Calculated properties

RPBE run on YRh2Ge2(001) surface [I4/mmm, No. 139] finished: adsorption energy of O by RPBE = -1.244 eV
RPBE run on L12 Cu3Al(111) surface finished: adsorption energy of O by RPBE = 0.09 eV, adsorption energy of CO by RPBE = -0.38 eV, adsorption energy of O less that of CO by RPBE = 0.47 eV
RPBE run on FeAl2O4 [Fd-3m], (100) surface finished: adsorption energy of O by RPBE = 0.47 eV, adsorption energy of Cl by RPBE = -1.86 eV, adsorption energy of O less that of Cl by RPBE = 2.33 eV
RPBE run on BaAu3Si(112) surface [I4mm, No. 107] finished: adsorption energy of O by RPBE = -0.78 eV
RPBE run on CeCuAsH(102) surface [P4/nmm, No. 129], slab: large finished: adsorption energy of O by RPBE = -2.221 eV
RPBE run on MnFe3Al4(110) surface [I4/mmm, No. 139], slab: large finished: adsorption energy of O by RPBE = -0.964 eV
RPBE run on Fe2Co3Ge(11-20) surface [P-3m1, No. 164], slab: large finished: adsorption energy of O by RPBE = -0.40 eV
RPBE run on Li2FeGaO4(010) surface [Pc, No. 7] finished: adsorption energy of O by RPBE = 1.32 eV
RPBE run on RuTlSn4(010) surface [Cmcm, No. 63] (remark: relaxed again to an a axis 6% longer than its try's) finished: adsorption energy of O by RPBE = 0.74 eV, adsorption energy of CO by RPBE = -0.02 eV, adsorption energy of O less that of CO by RPBE = 0.77 eV
RPBE run on Nb2S(001) surface [C2/m, No. 12] finished: adsorption energy of O by RPBE = -0.75 eV
RPBE run on Zr6Mn7 [C2/m], (001) surface finished: adsorption energy of O by RPBE = -2.84 eV
RPBE run on gamma-TiCu [P4/nmm], (110) surface finished: adsorption energy of O by RPBE = -2.22 eV
RPBE run on Zr2Co12P7(12-31) surface [P-6, No. 174] finished: adsorption energy of O by RPBE = -1.04 eV
RPBE run on Zr3TiC4 [Cmmm], (201) surface finished: adsorption energy of O by RPBE = -0.209 eV
RPBE run on Pd2Te [Pnma], (001) surface finished: adsorption energy of O by RPBE = 2.236 eV, adsorption energy of OOH by RPBE = 4.34 eV, adsorption energy of O less that of OOH by RPBE = -2.10 eV
RPBE run on ScPtCu2 [I4/mmm], (112) surface finished: adsorption energy of O by RPBE = -1.11 eV, adsorption energy of CO by RPBE = -0.80 eV, adsorption energy of O less that of CO by RPBE = -0.308 eV